Cu2B2SSe3 (Pc) was studied in PBEsol (remark: doubtful: it relaxed to a cell whose proportions differ from the given one's by over 8%), where its ΔE relative to the C2 ordered structure (50% unlike pairs) equals 3.686 meV per atom and its reciprocal of the direction-averaged inverse hole effective mass equals 0.371 m0.
Within PBEsol, Hg₂Ge₂PAs₃ (Pc, no. 7) is found to have a ΔE relative to the C2 ordered structure (50% unlike pairs) of 1.490 meV per atom.
Within rVV10, Au₂ClF₃ (P-1, no. 2) (remark: doubtful) is found to have a ΔE relative to the C2 ordered structure (50% unlike pairs) of -26.58 meV per atom.